Simulation summary

Tl3Bi2PuSe6 (space group C2/m, No. 12) by r²SCAN+rVV10 → electrons per atom (filled shells, Pu 6d) 2.0, electrons per atom (filled shells, Pu 5f) 5.3, band centre from the valence band top (filled shells, Pu 5f) -0.54 eV, electrons per atom (filled shells, Se 4p) 4.5, band centre from the valence band top (filled shells, Se 4p) -2.47 eV
Li2CeBiSe4 (space group P2/m) by r²SCAN → electrons per atom (filled shells, Se 4p) 4.8, band centre from the valence band top (filled shells, Se 4p) -2.87 eV
LuNpON (space group Pmma) by r²SCAN → electrons per atom (filled shells, Np 5f) 4.1, band centre from the Fermi level (filled shells, Np 5f) -0.71 eV, electrons per atom (filled shells, O 2p) 4.8, band centre from the Fermi level (filled shells, O 2p) -5.89 eV, electrons per atom (filled shells, N 2p) 4.0, band centre from the Fermi level (filled shells, N 2p) -3.75 eV
Ag9O2F14 (space group P1, No. 1) by r²SCAN+rVV10 → electrons per atom (filled shells, Ag 4d) 9.3, band centre from the valence band top (filled shells, Ag 4d) -2.71 eV, electrons per atom (filled shells, O 2p) 4.9, band centre from the valence band top (filled shells, O 2p) -3.81 eV, electrons per atom (filled shells, F 2p) 5.6, band centre from the valence band top (filled shells, F 2p) -3.75 eV